Computed values

[r2SCAN+rVV10] clean Si(111) 2×2 surface with Si adatoms, neutral S atom on Si's site, surface cell area 1.54 nm² (remark: this method missed its lab check; includes a rearrangement of the surface): segregation energy from the sixth atomic layer to the top atomic layer (a site that bears an adatom) (negative if favourable) = -1.66 eV, segregation energy from the sixth atomic layer to the top atomic layer (a threefold site) (negative if favourable) = -2.21 eV, segregation energy from the sixth atomic layer to the second atomic layer (negative if favourable) = -0.93 eV, segregation energy from the sixth atomic layer to the third atomic layer (negative if favourable) = -0.77 eV